DFT results

compound & case & method & remark & result \\
\hline
amorphous SiO2 with 4.1 OH per nm² & reaction [CH3O3S]* + Hf(NMe2)4 → NMe2* + [CH3O3S]Hf(NMe2)3 (Hf(NMe2)4 = tetrakis(dimethylamido)hafnium) at a full inhibitor layer of methanesulfonic acid (bound by MeSO3H + OH* → CH3SO3* + H2O; 3.4 per nm²), 1.45 nm² cell & r2SCAN+rVV10 & an unconfirmed saddle; one patch of a glass that a learned potential made; the slab has a lower form & Bader charge of the reacting Si atom at the transition state 3.32 e; Bader charge of the reacting O atom at the transition state -1.54 e; Bader charge of the reacting Hf atom at the transition state 2.45 e; Bader charge of the reacting N atom at the transition state -1.23 e \\
a-Si3N4 surface bearing 4.3 NH2 groups and 4.3 NH groups per nm² & reaction OctPO3H2 → C8H18O3P* + H* (by O-H scission, opening one of the surface's Si-N bonds; OctPO3H2 = octylphosphonic acid), A = 2.33 nm² per cell & r2SCAN+rVV10 & one patch of a glass that a learned potential made; the slab has a lower form & Bader charge of the reacting Si atom at the transition state 3.18 e; Bader charge of the reacting N atom at the transition state -1.63 e; Bader charge of the reacting H atom at the transition state 0.43 e \\
amorphous Al2O3 with 7.2 OH per nm² & reaction C3H9Si* + H2O → C3H10OSi + H* at a full inhibitor layer of (dimethylamino)trimethylsilane (bound by SiMe3(NMe2) + H* → SiC3H9* + C2H7N; 2.7 per nm²), 1.11 nm² cell & r2SCAN+rVV10 & one patch of a glass that a learned potential made; the slab has a lower form & Bader charge of the reacting Si atom at the transition state 3.03 e \\